According to PBEsol, Pb₄GeSe₅ in I4 has a CBM effective mass of 0.39 m_e.
According to r²SCAN+rVV10, SnZnSeTe in P21/m has a CBM effective mass of 0.30 m_e.